Computed values

When a (11-20) film of TiMoC (~8 Å thick, outermost Ti replaced by Zr) is calculated with DFT-HSE06, the calculated Eg is 0.0 eV.

We ran r2SCAN+rVV10 on tetradymite-type Bi₂Se₂Te and found that its cell parameter a is 4.235 angstrom and its c is 29.97 angstrom. Experiment gives Bi2Se2Te (R-3m) a = 4.218, c = 29.24 Å (tetradymite type).